DFT results

Compound & Space group & Functional & Result \\
\hline
KLiTl3Lu3Cd3ZnMn2S13 & P3m1 & DFT-r2SCAN & gain of a spin spiral over the lowest collinear order 10.2 meV per magnetic atom; twist of the spin spiral 604 ° per nm; period of the spin spiral 6 Å; angle from collinear of the spiral's nearest spins that turn 60 ° \\
La3Co4Ge4 & I4/mmm & DFT-r2SCAN & gain of a spin spiral over the lowest collinear order 0.0 meV per magnetic atom; twist of the spin spiral 0 ° per nm; angle from collinear of the spiral's nearest spins that turn 0.00 ° \\
ZnNiTiO(PO4)2 & Pnma & r2SCAN+U & gain of a spin spiral over the lowest collinear order 0.0 meV per magnetic atom; angle from collinear of the spiral's nearest spins that turn 0.00 °; twist of the spin spiral 0 ° per nm \\
Cu5FeSc2Ga4O13 & P-6m2 & r2SCAN+U & gain of a spin spiral over the lowest collinear order 22.8 meV per magnetic atom; twist of the spin spiral 775 ° per nm; period of the spin spiral 5 Å; angle from collinear of the spiral's nearest spins that turn 60 ° \\
manganous oxide & P63/m & r2SCAN+U & gain of a spin spiral over the lowest collinear order 0.0 meV per magnetic atom; twist of the spin spiral 0 ° per nm; angle from collinear of the spiral's nearest spins that turn 0.00 °; share of a twist's cost that competing couplings take away 90 % \\
Sc2Cr3S12 & P321 & DFT-r2SCAN & gain of a spin spiral over the lowest collinear order 0.0 meV per magnetic atom; twist of the spin spiral 0 ° per nm; angle from collinear of the spiral's nearest spins that turn 0.00 ° \\
Sr6ZrTi3Tc2O18 & P21/c & r2SCAN+U & gain of a spin spiral over the lowest collinear order 4.0 meV per magnetic atom; period of the spin spiral 20 Å; twist of the spin spiral 178 ° per nm \\
KGd4H3Br8 & P21/m & DFT-r2SCAN & gain of a spin spiral over the lowest collinear order 1.4 meV per magnetic atom; angle from collinear of the spiral's nearest spins that turn 64 ° \\
Ba8CaCdSc2Ru2Mo2O24 & Pmm2 & r2SCAN+U+rVV10 & gain of a spin spiral over the lowest collinear order 1.6 meV per magnetic atom; twist of the spin spiral 161 ° per nm; period of the spin spiral 22 Å; angle from collinear of the spiral's nearest spins that turn 87 ° \\
K2Fe2VO5(PO4) & C2/m & r2SCAN+U & gain of a spin spiral over the lowest collinear order 0.6 meV per magnetic atom; twist of the spin spiral 339 ° per nm; period of the spin spiral 11 Å; angle from collinear of the spiral's nearest spins that turn 83 ° \\
Zn2NiO3 & P-3m1 & r2SCAN+U & gain of a spin spiral over the lowest collinear order 1.3 meV per magnetic atom; twist of the spin spiral 254 ° per nm; period of the spin spiral 14 Å; angle from collinear of the spiral's nearest spins that turn 76 ° \\
GdTa3O9 & P21/m & DFT-r2SCAN & gain of a spin spiral over the lowest collinear order 0.0 meV per magnetic atom; angle from collinear of the spiral's nearest spins that turn 0.00 °; twist of the spin spiral 0 ° per nm \\
MnCo3Ni4Si4 & P63/mmc & DFT-r2SCAN & gain of a spin spiral over the lowest collinear order 0.0 meV per magnetic atom; twist of the spin spiral 0 ° per nm; angle from collinear of the spiral's nearest spins that turn 0.00 ° \\
NiMn2WO6 & R3 & r2SCAN+U & gain of a spin spiral over the lowest collinear order 0.5 meV per magnetic atom \\
KGd2Cl4 & C2/m & DFT-r2SCAN & gain of a spin spiral over the lowest collinear order 0.0 meV per magnetic atom; twist of the spin spiral 0 ° per nm; angle from collinear of the spiral's nearest spins that turn 0.00 ° \\
MnMoBO4 & Pnma & r2SCAN+U & gain of a spin spiral over the lowest collinear order 0.2 meV per magnetic atom \\
Fe3Ni13 & P-6m2 & DFT-r2SCAN & gain of a spin spiral over the lowest collinear order 0.0 meV per magnetic atom; share of a twist's cost that competing couplings take away 0.00 %; angle from collinear of the spiral's nearest spins that turn 0.00 °; twist of the spin spiral 0 ° per nm \\
manganous sulfide & Ibam & DFT-r2SCAN & gain of a spin spiral over the lowest collinear order 5.4 meV per magnetic atom; twist of the spin spiral 85 ° per nm; period of the spin spiral 42 Å; angle from collinear of the spiral's nearest spins that turn 7 ° \\
FeScO3 & P63/mmc & r2SCAN+U & gain of a spin spiral over the lowest collinear order 14.8 meV per magnetic atom; twist of the spin spiral 725 ° per nm; period of the spin spiral 5 Å; angle from collinear of the spiral's nearest spins that turn 60 ° \\
wurtzite CoO & P63mc & r2SCAN+U & gain of a spin spiral over the lowest collinear order 0.7 meV per magnetic atom; angle from collinear of the spiral's nearest spins that turn 69 ° \\
Fe2MoO6 & Pbcn & r2SCAN+U & gain of a spin spiral over the lowest collinear order 0.0 meV per magnetic atom; share of a twist's cost that competing couplings take away 40 %; angle from collinear of the spiral's nearest spins that turn 0.00 °; twist of the spin spiral 0 ° per nm \\
Fe3In5O12 & P-6m2 & DFT-r2SCAN & gain of a spin spiral over the lowest collinear order 7.4 meV per magnetic atom; twist of the spin spiral 712 ° per nm; period of the spin spiral 5 Å; angle from collinear of the spiral's nearest spins that turn 60 ° \\
BaCaTiF7 & P21/c & r2SCAN+U & gain of a spin spiral over the lowest collinear order 0.0 meV per magnetic atom; angle from collinear of the spiral's nearest spins that turn 0.00 °; twist of the spin spiral 0 ° per nm \\
Sr3MnO4 & Pmn21 & DFT-r2SCAN & gain of a spin spiral over the lowest collinear order 7.9 meV per magnetic atom; twist of the spin spiral 373 ° per nm; period of the spin spiral 10 Å; angle from collinear of the spiral's nearest spins that turn 68 ° \\